Calculated properties

Within transition-state theory on r²SCAN+rVV10, the reaction Si-F + H2O → Si-OH + HF of one molecule with one Si-F bond in fluorinated silicate glass (SiOF) containing 7 at.% F (Si₃₆F₈O₆₈ cell) (at one 1.58 Å bond picked as typical, with the attacked Si bonded to F at 1.58, O at 1.60, O at 1.61 and O at 1.61 Å, and the leaving F to 1 Si) (remark: not checked against measurements; the glass is a bond-switching model; may be several orders of magnitude too high; no tunnelling or back reaction) is found to have a log₁₀ k (k in s⁻¹, from the reactant complex, 25 °C) of -1.2 and a log10(r/s⁻¹) for the per-bond rate r at 25 °C and an equilibrium gas pressure of 1 bar of -9.0.
CH₃OH_ads on iridium (111) was studied in detailed balance with unit sticking on optB88-vdW//rev-vdW-DF2 (remark: the same calculation in rev-vdW-DF2 missed its lab check on binding energies), where its log10(k_des/s⁻¹) at 200 °C equals 9.4, its log10(k_des/s⁻¹) at 300 °C equals 10.5 and its log10(k_des/s⁻¹) at 400 °C equals 11.3.
Within PBEsol on HSE06 geometries, a vacancy of Zr in ZrSiO4 (I41/amd) (charge -3, spin 1/2, about Cs symmetry, nucleus: Si with 4 O at 1.60 to 1.69 Å, 1.69 Å from the atom with the most spin) (remark: this charge is never the stable one; the state is in doubt) is found to have an integrated spin magnetization in the atom's Voronoi volume of -0.005 electrons.
Within TASK, near-interfacial V_O in an amorphous Al₂O₃/InGaZnO₄ bilayer, both layers amorphous (1.6 Å into the amorphous InGaZnO4 from interface 2) (remark: one site in one model; the glass itself may hold the carrier; includes a wider rearrangement of the stack; a lower structure may be missing; the same calculation in HSE06 missed its lab check) is found to have a (+2/0) charge transition level above the VBM of amorphous InGaZnO₄ of 2.08 eV.
A C atom (in C5MoO5; bonded to O and Mo; one of 5 alike) of reacted Mo(CO)6 (split into C5MoO5 (on Al and Ni) and CO (on Ni)) on NiAl(110) (clean surface) (coverage 1.08 per nm²) was studied in PBEsol ΔSCF on r²SCAN+rVV10 geometries (remark: not checked against measurements; other products may be lower), where its C 1s core-level shift (work function of the adsorbate-free surface added) with respect to C bound to O and Mo in gaseous molybdenum hexacarbonyl equals -2.43 eV.
an isolated pair of neutral Rb and Ag atoms (lowest electronic state found, relative to the separate atoms) was studied in scalar-relativistic MP2 (remark: not checked against measurements), where its interaction energy ΔE_int at 1.6 Å equals 15.05 eV, its interaction energy ΔE_int at 1.8 Å equals 6.283 eV, its interaction energy ΔE_int at 2 Å equals 2.291 eV, its interaction energy ΔE_int at 2.2 Å equals 0.336 eV, its interaction energy ΔE_int at 2.4 Å equals -0.693 eV and its interaction energy ΔE_int at 2.6 Å equals -1.240 eV.
An In atom (bonded to 4 O; to 6 O without the defect; 2.50 Å from the defect) at interstitial H (charge +1; as a hydroxyl; nearest metals In at 2.5 Å, Zn at 2.5 Å, Zn at 2.5 Å, Ga at 2.7 Å and Ga at 3.0 Å) in amorphous In-Ga-Zn oxide (In:Ga:Zn = 3:1:2) was studied in r2SCAN meta-GGA (remark: not checked against measurements; a learned potential made the glass; without the cell's charged background, about 0.2 eV higher per unit of positive charge; with the core hole its sign may differ), where its initial-state ΔBE(In 1s) vs. the In mean in the defect-free film equals 0.06 eV and its In 1s binding energy shift in the initial-state approximation, relative to the same atom without the defect equals 0.36 eV.
Within r²SCAN+rVV10, multilayer WSe₂ (layers: 7, stacking: AbA BcB CaC AbA BcB CaC AbA) (sites lettered from the bottom, anions in capitals) is found to have a Δz between the facing atomic planes of layers 1 and 2 (bottom layer = 1) of 3.274 Å, a Δz between the facing atomic planes of layers 2 and 3 (bottom layer = 1) of 3.265 Å, a Δz between the facing atomic planes of layers 3 and 4 (bottom layer = 1) of 3.262 Å, a Δz between the facing atomic planes of layers 4 and 5 (bottom layer = 1) of 3.262 Å, a Δz between the facing atomic planes of layers 5 and 6 (bottom layer = 1) of 3.265 Å and a Δz between the facing atomic planes of layers 6 and 7 (bottom layer = 1) of 3.275 Å.